First-principles data

According to TASK, monoclinic GaIn₂P₂Sb in Cm has a theoretical minimum direct energy gap of 0.789 eV.